DFT results

## WN [P63mc], (10-10) surface, 5.0 Å film
AM05 results
remark: doubtful: the cells may differ in a second way, such as a distortion that only some of them made, so their differences needn't come from the stated change
work function: 4.9 eV
measured: WN (phase not stated): work function = 5 eV

## AuCu3Sn4 [#164]
DFT-r2SCAN results
density of states within about 0.2 eV of the Fermi level: 0.310 states/eV per atom

## Mg2SiO4 [#227], point defect V_{Mg}^0, 56-atom host supercell
DFT-PBE results
net spin moment of the cell: 2 μB
largest spin moment on one atom: 0.189 μB

## B2PSb [P-4m2]
HSE06@PBE results
calculated band gap: 1.2 eV

## Ga2NAs [P3m1]
DFT-HSE06 results
remark: doubtful: the step to a band edge, which was taken from another method's bands, may not hold here
calculated gap between filled and empty levels: 0.000 eV

## wurtzite ZnSe [P63mc], (10-10) surface, 6.9 Å film
GLLB-SC results
calculated band gap: 3.3 eV
measured: bulk ZnSe (wurtzite, P63mc): band gap = 2.8 eV (0 K, direct)

## beta-tridymite SiO2 [#194]
DFT-PBE results
remark: doubtful: it includes the strain energy of another functional's geometry
formation energy: -2.7 eV per atom
measured: SiO2 (α-quartz, P3221): formation enthalpy = -910.7 kJ/mol (298 K)

## NaCl-type SnSe
DFT-HSE06 results
remark: doubtful: the k-points may have missed a band edge, or a crossing of bands
calculated widest gap near the Fermi level: 0.248 eV
calculated gap between filled and empty levels: 0.248 eV
measured: SnSe (orthorhombic, Pnma): band gap = 0.9 eV

## Janus SnSSe, sheet, 2L
PBEsol+D3(BJ) results
remark: doubtful
electron affinity: 5.3 eV

## AsSbSeTe2 [R3m], sheet, 1 layer
PBE+D3(BJ) results
calculated smallest direct gap: 0.870 eV

## Al [Fm-3m], Si substituting for Al, 1 in 27
DFT-r2SCAN results
lattice constant a: 3.983 Å
mean distance from the doped site to its 12 nearest neighbours: 2.811 Å
change in volume per atom: -0.458 %

## SnGeSe4 [P2/m], sheet, 1 layer
optB88-vdW results
calculated band gap: 0.2 eV